{"compound": "1,3-dimethylimidazol-2-ylidene adsorbed on amorphous SiO2 with 4.1 Si-CH3 per nm²", "system": "associative (non-dissociative) adsorption at 0.69 nm⁻²", "method": "r²SCAN+rVV10", "remark": "one small patch, and a learned potential made the glass", "deformation energy of the surface [eV]": 2.18, "deformation energy of the adsorbate [eV]": 0.14, "interaction energy of the deformed adsorbate and surface [eV]": -3.36, "nonlocal dispersion term of the adsorption energy [eV]": -0.54}